Calculated properties

Calculations on the (10-12) surface of Ni2HfSb in P63/mmc with BEEF-vdW, on RPBE's structures yield a CH3 adsorption energy (BEEF-vdW) of 0.13 eV.